LAK on r2SCAN geometries predicts that an O atom (bonded to 2 In and 2 Zn; 2.65 Å from the defect) at interstitial H (charge +1; as a hydroxyl; nearest metals Ga at 2.5 Å, Zn at 2.6 Å, Ga at 2.7 Å, In at 2.7 Å and In at 2.8 Å) in amorphous In-Ga-Zn-O (In:Ga:Zn = 1:1:2) (remark: such values missed their lab check; a learned potential made the glass; includes a lasting rearrangement of the glass) has an oxygen-17 quadrupolar coupling C_Q of 1.64 MHz. r2SCAN with semicore states gives an O atom (bonded to 3 In at 2.04 to 2.20 Å) in In2O3 (amorphous) (defect-free quenched configuration #6) (remark: such values missed their lab check; a learned potential made the glass) an oxygen-17 quadrupolar coupling C_Q of 4.52 MHz. LAK on r2SCAN geometries predicts that an O atom (bonded to 1 Ga and 2 Zn; 2.87 Å from the defect) at interstitial H (charge -1; as H on metal; nearest metals Zn at 1.6 Å, Zn at 2.2 Å, Zn at 2.4 Å, Zn at 2.8 Å and Ga at 2.8 Å) in amorphous gallium zinc oxide with an atomic Ga:Zn ratio of 1:1 (remark: such values missed their lab check; a learned potential made the glass; usually not the lowest form at this charge; includes a lasting rearrangement of the glass) has an oxygen-17 quadrupolar coupling C_Q of -4.23 MHz. HSE06 on r2SCAN geometries predicts that an O atom (bonded to 2 Ga and 1 Zn; 3.37 Å from the defect) at an O vacancy (charge 0; the missing O was bonded to 2 Ga and 1 Zn; nearest metals Ga at 1.0 Å, Ga at 2.0 Å, Zn at 2.4 Å, Zn at 3.1 Å and Zn at 3.6 Å) in amorphous In-Ga-Zn oxide (In:Ga:Zn = 1:3:6) (remark: such values missed their lab check; a learned potential made the glass) has an oxygen-17 quadrupolar coupling C_Q of 3.88 MHz. HSE06 on r2SCAN geometries gives an O atom (bonded to 3 Ga; 3.83 Å from the defect) at interstitial H (charge +1; as a hydroxyl; nearest metals Ga at 2.4 Å, Ga at 2.7 Å, Ga at 3.1 Å, Ga at 3.3 Å and Ga at 3.3 Å) in amorphous Ga2O3 (remark: such values missed their lab check; a learned potential made the glass) an oxygen-17 quadrupolar coupling C_Q of -5.74 MHz. LAK on r2SCAN geometries gives an O atom (bonded to 1 In and 2 Ga at 1.82 to 2.13 Å) (the highest in coupling of 3 such) in amorphous indium gallium oxide with an atomic In:Ga ratio of 1:5 (defect-free quenched configuration #8) (remark: such values missed their lab check; a learned potential made the glass) an oxygen-17 quadrupolar coupling C_Q of 5.98 MHz. r2SCAN with semicore states predicts that an O atom (bonded to 1 In and 2 Ga at 1.85 to 2.06 Å) in amorphous indium gallium oxide with an atomic In:Ga ratio of 1:2 (defect-free quenched configuration #5) (remark: such values missed their lab check; a learned potential made the glass) has an oxygen-17 quadrupolar coupling C_Q of 6.76 MHz. LAK on r2SCAN geometries gives an O atom (bonded to 1 In, 1 Ga and 1 Zn; 3.05 Å from the defect) at an O vacancy with one H 6.0 Å away (charge -1; as H on metal; the missing O was bonded to 1 In and 2 Ga; the metals nearest to the vacant site are In at 2.0 Å, Zn at 2.3 Å, Ga at 2.5 Å, Ga at 3.0 Å and In at 3.1 Å) in amorphous In-Ga-Zn-O (In:Ga:Zn = 2:3:1) (remark: such values missed their lab check; a learned potential made the glass; it may ionize in a larger cell; metals trap two of the electrons, and in HSE06 such forms are almost never as stable as charge +1) an oxygen-17 quadrupolar coupling C_Q of 3.91 MHz. HSE06 on r2SCAN geometries predicts that an O atom (bonded to 1 In and 3 Zn; 3.51 Å from the defect) at an O vacancy holding one H (charge -1; as H on metal; the missing O was bonded to 3 In; nearest metals In at 1.7 Å, In at 1.7 Å, In at 2.2 Å, Zn at 3.1 Å and Zn at 3.3 Å) in amorphous InGaZnO4 of low density (4.75 g/cm³) (remark: such values missed their lab check; a learned potential made the glass; it may ionize in a larger cell; metals trap two of the electrons, and in HSE06 such forms are almost never as stable as charge +1) has an oxygen-17 quadrupolar coupling C_Q of -1.72 MHz. r²SCAN predicts that an O atom (bonded to 4 In; 2.39 Å from the defect) at an O vacancy with one H 3.2 Å away (charge -1; as H on metal; the missing O was bonded to 4 In; the metals nearest to the vacant site are In at 1.8 Å, In at 1.8 Å, In at 2.4 Å, In at 3.8 Å and In at 3.8 Å) in amorphous indium gallium oxide with an atomic In:Ga ratio of 3:1 (remark: such values missed their lab check; a learned potential made the glass; metals trap two of the electrons, and in HSE06 such forms are almost never as stable as charge +1) has an oxygen-17 quadrupolar coupling C_Q of -2.62 MHz and a quadrupolar asymmetry parameter ηQ of 0.70. r²SCAN predicts that an O atom (bonded to 2 In and 1 Ga; 2.79 Å from the defect) at interstitial H (charge -1; as H on metal; nearest metals In at 1.8 Å, In at 1.9 Å, Zn at 3.0 Å, In at 3.2 Å and Ga at 3.2 Å) in amorphous In-Ga-Zn-O (In:Ga:Zn = 3:2:1) (remark: such values missed their lab check; a learned potential made the glass; usually not the lowest form at this charge; includes a lasting rearrangement of the glass) has an oxygen-17 quadrupolar coupling C_Q of 4.71 MHz and a quadrupolar asymmetry parameter ηQ of 0.79. HSE06 on r2SCAN geometries gives an O atom (bonded to 2 Ga and 1 Zn; 2.73 Å from the defect) at an O vacancy holding one H (charge +1; as H on metal; the missing O was bonded to 2 Ga and 1 Zn; nearest metals Ga at 2.1 Å, Zn at 2.4 Å, Ga at 2.5 Å, Ga at 2.6 Å and Zn at 3.2 Å) in amorphous gallium zinc oxide with an atomic Ga:Zn ratio of 2:1 (remark: such values missed their lab check; a learned potential made the glass) an oxygen-17 quadrupolar coupling C_Q of 4.59 MHz. LAK on r2SCAN geometries predicts that an O atom (bonded to 3 In; 2.95 Å from the defect) at an O vacancy holding two H (charge +2; as one H on metal and a hydroxyl; the missing O was bonded to 2 In and 2 Ga; nearest metals Ga at 2.0 Å, In at 2.3 Å, Ga at 2.3 Å, In at 3.0 Å and In at 3.3 Å) in amorphous indium gallium oxide with an atomic In:Ga ratio of 1:1 (remark: such values missed their lab check; a learned potential made the glass) has an oxygen-17 quadrupolar coupling C_Q of 3.68 MHz. r²SCAN gives an O atom (bonded to 1 In, 1 Ga and 2 Zn; 3.97 Å from the defect) at interstitial H (charge -1; as a hydroxyl; nearest metals Zn at 2.4 Å, Zn at 2.4 Å, Zn at 2.4 Å, Ga at 2.6 Å and In at 2.7 Å) in amorphous In-Ga-Zn-O (In:Ga:Zn = 5:1:6) (remark: such values missed their lab check; a learned potential made the glass; it may ionize in a larger cell; metals trap two of the electrons, and in HSE06 such forms are almost never as stable as charge +1; includes a lasting rearrangement of the glass) an oxygen-17 quadrupolar coupling C_Q of -2.71 MHz and a quadrupolar asymmetry parameter ηQ of 0.30. r²SCAN predicts that an O atom (bonded to 2 In and 2 Zn; 2.92 Å from the defect) at an O vacancy holding one H (charge -1; as H on metal; the missing O was bonded to 3 Zn; nearest metals Zn at 1.7 Å, Zn at 1.7 Å, Zn at 2.8 Å, Zn at 3.1 Å and In at 3.1 Å) in amorphous indium zinc oxide with an atomic In:Zn ratio of 1:2 (remark: such values missed their lab check; a learned potential made the glass; it may ionize in a larger cell; metals trap two of the electrons, and in HSE06 such forms are almost never as stable as charge +1; includes a lasting rearrangement of the glass) has an oxygen-17 quadrupolar coupling C_Q of -1.98 MHz and a quadrupolar asymmetry parameter ηQ of 0.84. LAK on r2SCAN geometries gives an O atom (bonded to 3 In and 1 Zn; 3.25 Å from the defect) at an O vacancy (charge 0; the missing O was bonded to 4 In; nearest metals In at 1.7 Å, In at 2.4 Å, In at 2.5 Å, In at 2.8 Å and Zn at 3.7 Å) in amorphous indium zinc oxide with an atomic In:Zn ratio of 2:1 (remark: such values missed their lab check; a learned potential made the glass; includes a lasting rearrangement of the glass) an oxygen-17 quadrupolar coupling C_Q of 1.35 MHz.